{"compound": "a Ge dangling bond (backed by two Si and one Ge) near the interface of SiO2 on relaxed Si0.5Ge0.5(001)", "system": "1.4 Å into the Si0.5Ge0.5 from interface 1, total charge 0, reaction: Ge-F + H2O → Ge-OH + HF", "method": "r2SCAN + transition-state theory with a kT/h prefactor", "remark": "one path at one site in one model; not checked against measurements", "common logarithm of the forward rate coefficient in s⁻¹, with zero-point correction, at 125 °C": 0.2, "common logarithm of the forward rate coefficient in s⁻¹, with zero-point correction, at 400 °C": 5.7, "log10 k_−1 (k_−1 in s⁻¹, reverse step, ZPE-corrected) at 125 °C": 2.4, "log10 k_−1 (k_−1 in s⁻¹, reverse step, ZPE-corrected) at 400 °C": 6.9}
{"compound": "SiO2 on strained Si0.75Ge0.25(110), lattice-matched in-plane to Si", "system": "Si dangling bond (backed by three Si, a centre of the Pb family) near the interface, 0.9 Å into the Si0.75Ge0.25 from interface 1, total charge 0, reaction: Si-H → bare Si + H in a nearby bond", "method": "HSE06 + transition-state theory with a kT/h prefactor", "remark": "one path at one site in one model; this method missed its lab check", "common logarithm of the forward rate coefficient in s⁻¹, with zero-point correction, at 125 °C": -20.2, "common logarithm of the forward rate coefficient in s⁻¹, with zero-point correction, at 400 °C": -6.4, "log10 k_−1 (k_−1 in s⁻¹, reverse step, ZPE-corrected) at 125 °C": 3.3, "log10 k_−1 (k_−1 in s⁻¹, reverse step, ZPE-corrected) at 400 °C": 7.4}
{"compound": "SiO2/Si(001) interface", "system": "Si dangling bond (backed by three Si, a centre of the Pb family) near the interface, 0.9 Å into the Si from interface 1, total charge 0, reaction: Si• + H2 → Si-H + H", "method": "r2SCAN + transition-state theory with a kT/h prefactor", "remark": "one path at one site in one model; the released atom ends up bonded, not free; the same calculation in HSE06 missed its lab check", "common logarithm of the forward rate coefficient in s⁻¹, with zero-point correction, at 125 °C": 8.2, "common logarithm of the forward rate coefficient in s⁻¹, with zero-point correction, at 400 °C": 10.4}
{"compound": "an O vacancy near the interface of SiO2 on the polar faces of 4H-SiC", "system": "5.6 Å into the amorphous SiO2 from interface 2, the C face, (000-1), of 4H-SiC against SiO2, total charge 0, reaction: Si-Si + H2 → Si-H + H-Si", "method": "r2SCAN + transition-state theory with a kT/h prefactor", "remark": "one path at one site in one model; not checked against measurements", "common logarithm of the forward rate coefficient in s⁻¹, with zero-point correction, at 125 °C": -18.9, "common logarithm of the forward rate coefficient in s⁻¹, with zero-point correction, at 400 °C": -5.6, "log10 k_−1 (k_−1 in s⁻¹, reverse step, ZPE-corrected) at 125 °C": -22.4, "log10 k_−1 (k_−1 in s⁻¹, reverse step, ZPE-corrected) at 400 °C": -7.7}